Computed values

At the B3PW91 level, ScGaAl2N4 in Cmmm, orthorhombic (+1% biaxial strain in the (100) plane) shows a calculated band gap of 3.80 eV.

According to PBEsol, Cs2MgGeTe4 in I-42m, tetragonal has a calculated band gap of 0.79 eV.

At the LDA level, CsRbNaP in P6_3mc, hexagonal shows a calculated band gap of 0.48 eV.

According to HSE06, Pb3CdSe2Te2 in R-3m, rhombohedral has a calculated band gap of 1.01 eV.

According to PBEsol+D3, Na2HgSiS3Se in Cm, monoclinic has a calculated band gap of 1.17 eV.

According to BEEF-vdW, CuIn2 in Fm-3m, cubic has a calculated band gap of 0.00 eV.

According to LDA, Rb2SrIn in P4/mmm, tetragonal has a calculated band gap of 0.00 eV.

At the LDA level, V4Mo in R-3m, rhombohedral (at 4 GPa) shows a calculated band gap of 0.00 eV.

According to CAM-B3LYP, SrPdF6 in R-3, rhombohedral has a calculated band gap of 7.96 eV.

According to HSE06, HfTi2Fe in Immm, orthorhombic has a calculated band gap of 0.00 eV.

According to r²SCAN, MgZn4Te5 in I-4, tetragonal has a calculated band gap of 2.02 eV.

At the PBE0 level, CdAs2 in I4122 (-2% biaxial strain in the (001) plane) shows a calculated band gap of 1.36 eV. Experimentally, unstrained CdAs2 (I4122) has a band gap of 1.0 eV (298 K).

According to LDA, HfAl2Mn3 in P4/mmm (+1.8% shear strain between [100] and [001]) has a calculated band gap of 0.00 eV.

At the HSE06 level, SrO in P6_3/mmc, hexagonal (started as P63/mmc) shows a calculated band gap of 4.01 eV. Experimentally, SrO (Fm-3m) has a band gap of 5.8 eV.

At the HSE06 level, CuGa3As2Se2 in P-4m2, tetragonal (at 4.5 GPa) shows a calculated band gap of 1.24 eV.

At the RS-DDH level, RbZnGaBr6 in P312 (on the lattice of RbZnInBr6) shows a calculated band gap of 4.79 eV.